| Crystal | Space group | Case | Functional | Result |
|---|---|---|---|---|
| Fe9Co2Ni | P4/mmm | - | DFT-r2SCAN | density of electronic states g(E) within roughly 0.4 eV on either side of the Fermi level 0.467 states/eV per atom; near-EF spin polarization -43.67 %; Hill shear modulus 100.2 GPa; polycrystalline Young's modulus (Hill) 254.8 GPa; C11 332.5 GPa; C12 86.29 GPa |
| Al5Mn2Sc | I4/mmm | (001)-plane biaxial strain: +1.6% | PBEsol+SOC | density of electronic states g(E) within roughly 0.4 eV on either side of the Fermi level 0.491 states/eV per atom; maximum atom-resolved spin moment 2.501 μ_B; maximum magnitude of the site-projected orbital moment 0.021 μ_B |